Computed values

We ran DFT-HSE06 on Cd-site Al in NaCdSb (space group P4/nmm) (site fraction 1/8) (remark: doubtful: it includes the strain energy of another functional's geometry) and found that its energy of substitution is 0.7 eV.
We ran DFT-r2SCAN on a neutral B-on-Ni antisite (site 2 of 3) in Ni₇B₃ (space group P6₃mc) (40-atom supercell, Ni-rich conditions) and found that its ΔEf is 2.8 eV.
When As-site Te (6-fold site) in tungsten diarsenide (space group C2/m) (site fraction 1/24) is calculated with DFT (LDA) (remark: doubtful: it includes the strain energy of another functional's geometry), the energy of substitution is 1.4 eV.
When Co-site Re in L12 TiCo₃ (space group Pm3̄m) (x_Re = 8.33%) is calculated with DFT-PBEsol, the D(E) averaged from about 0.4 eV below to about 0.4 eV above EF is 1.195 states/eV per atom, the M_tot per cell is 0.012 μ_B and the largest on-site spin moment is 0.005 μ_B.
When a neutral Mo interstitial in K₂Mo₃As₃ (space group P6̄m2) (pure-element reservoirs, 32-atom supercell) is calculated with DFT-PBEsol, the ΔEf is 2.6 eV.
We ran DFT-r2SCAN on Se-site P (next to 4 Cd) in Cd₂ZnS₂Se (space group R3) (site fraction 1/4) and found that its energy of substitution is 2.3 eV.
When the (101̄0) facet of TiCoAl (space group P6₃/mmc) (7.2 Å thick film) is calculated with DFT-PBEsol, the surface formation energy is 2.5 J/m^2.
When Se-site N (site 4 of 5) in a sheet of Pt₄S₃Se₅ (x_N = 6.67%) is calculated with DFT-HSE06, the theoretical maximum gap around the Fermi energy is 1.287 eV and the theoretical energy gap between occupied and unoccupied states is 0.000 eV.
When the (100) facet of Ti₄MoC₄ (space group I4/m) (6.8 Å thick film) is calculated with DFT-PBEsol, the surface formation energy is 2.8 J/m^2.
We ran r2SCAN+SOC on the (110) facet of CuAu₅Sn₄ (space group I4) (5.9 Å thick film) and found that its theoretical energy gap is 0.0 eV.
We ran MACE-MPA-0 (machine-learned potential) on a neutral V vacancy (next to 1 Cr, 4 Mn and 9 V) in V4CrMn (space group P4/mmm) (24-atom cell, from the pure elements) and found that its ΔEf is 3.2 eV.
We ran N12 on Sc₃RhCo₂ (space group P4/mmm) and found that its largest on-site spin moment is 0.000 μ_B.
We ran SG4 on Be₄CdZn₃Te₈ (space group P3m1) and found that its elastic modulus C13 is 28.45 GPa, its elastic modulus C33 is 118.5 GPa, its elastic modulus C44 is 21.50 GPa and its Hill-averaged Poisson ratio is 0.284.
We ran DFT-PBEsol on Cs₄Mg₂SnSi (space group Amm2) and found that its average volume per atom is 43 Å³ per atom.
When Zn-site Hf in kesterite copper zinc tin sulfide (site fraction 1/5) is calculated with DFT-r2SCAN, the energy of substitution is 0.0 eV.
When WNbPt₂ (space group C2/m) is calculated with SCAN, the D(E) averaged from about 0.4 eV below to about 0.4 eV above EF is 0.613 states/eV per atom.
When the (101̄0) facet of Ta₂PtAl₃ (space group P6₃/mmc) (4.5 Å thick film) is calculated with SOGGA, the work function φ is 4.3 eV.
When a neutral N interstitial in AlB₃N₄ (space group P4̄3m) (pure-element reservoirs, 32-atom supercell) is calculated with PBEsol+D3(BJ) (remark: doubtful: it includes the strain energy of another functional's geometry), the ΔEf is 4.9 eV.
When Ga2Se5 (space group C2/m) is calculated with DFT (LDA), the average volume per atom is 23 Å³ per atom.
When SrMgZn3O5 (space group Cm) is calculated with rigid-ion Morse (force field) (remark: doubtful: the cell and its end members may not have kept one structure), the mixing enthalpy with respect to C2/m SrMg₄O₅ and C2/m SrZn₄O₅ is -4.503 meV atom⁻¹.
When Zn-site Al (site 1 of 2) in CdHg₂Zn₂Se₅ (space group Cm) (site fraction 1/6) is calculated with DFT-r2SCAN, the cell parameter a is 7.296 Å, the unit-cell parameter b is 4.217 Å, the c-axis length is 17.66 Å, the average bond length at the dopant site (4 nearest neighbors) is 2.463 Å and the volume change per atom is 1.269 %.
When the (100) surface of Nb6Mo (space group C2/m) (5.1 Å film) is calculated with DFT (LDA) (remark: doubtful: it includes the strain energy of another functional's geometry), the surface formation energy is 2.9 J/m^2.
We ran DFT-HSE06 on N-site P (site 2 of 8) in InAl₇N₈ (space group Pm) (site fraction 1/16) and found that its theoretical maximum gap around the Fermi energy is 3.092 eV and its theoretical energy gap between occupied and unoccupied states is 3.092 eV.
When the (101̄0) facet of V₂FePt₆ (space group P6̄2m) (19.1 Å thick film) is calculated with DFT-r2SCAN (remark: not the ground state), the magnetic moment is 0.5 Bohr magnetons per atom.